Computed values

SnS (dopant: Na, doping density: 10^20/cm³, growth: 700 °C at anion share 1) | VASP (PBEsol with hybrid band edges) (remark: in holes, at the solubility limit) | log10 of the doping limit per cm³ 20.55
4H-SiC, doped with 10^18 cm⁻³ Al, grown at 1525 °C with anion share 1 | Our DFT code (r2SCAN) (remark: in holes, at the solubility limit) | log10 of the doping limit per cm³ 19.35
GaSb (dopant: Zn, doping density: 10^19.6/cm³, growth: 600 °C at anion share 0.5) | Our DFT code (r2SCAN) (remark: in holes, at the solubility limit) | log10 of the doping limit per cm³ 20.66
InP (dopant: Be, doping density: 10^16.5/cm³, growth: 1000 °C at anion share 0.93) | Our DFT code (r2SCAN) (remark: in holes, at the solubility limit) | log10 of the doping limit per cm³ 18.00
zinc-doped GaAs containing 32 mol% AlAs, with a dopant concentration of 10^17.5 cm⁻³, grown at 425 °C and anion share 0 | VASP (PBEsol) (remark: in holes, at the solubility limit) | log10 of the doping limit per cm³ 18.33
GaSe (dopant: Zn, doping density: 10^16.55/cm³, growth: 550 °C at anion share 1) | VASP (PBEsol with hybrid band edges) (remark: in holes, at the solubility limit) | log10 of the doping limit per cm³ 15.44
GaAs, doped with 10^17.5 cm⁻³ Be, grown at 750 °C with anion share 0.8 | VASP (PBEsol with hybrid band edges) (remark: in holes, at the solubility limit) | log10 of the doping limit per cm³ 19.94
GaSb (dopant: Be, doping density: 10^20.04/cm³, growth: 700 °C at anion share 1) | Our DFT code (r2SCAN) (remark: in holes, at the solubility limit) | log10 of the doping limit per cm³ 20.65